Calculations on atomic zinc at the coherent boundary between (111)-oriented Cu and two-layer h-BN (one solute atom per 0.66 nm², matched at 1:1 surface cells, rotated by 0°, BN strained by 0.7% and 0.7%) with r²SCAN+rVV10 (remark: not checked against measurements; an idealized interface, with no sites tried inside the BN; includes a transfer of charge that parted faces wouldn't have) yield a free-surface segregation energy from a substitutional site in bulk Cu (negative if bound) (solute on the BN fracture surface) of 1.82 eV.
Calculations on interfacial Y in the Cu(111)/N-TiN(111) coincidence interface (N-terminated TiN) (one solute atom per 0.66 nm², matched at 4:3 surface cells, rotated by 30°, TiN strained by -2.4% and -2.4%) with r2SCAN meta-GGA (remark: not checked against measurements; an idealized interface, with no sites tried inside the TiN; may depend strongly on the coverage; the two sides sheared, so it depends on the coverage) yield a free-surface segregation energy from a substitutional site in bulk Cu (negative if bound) (solute on the TiN fracture surface) of -5.62 eV.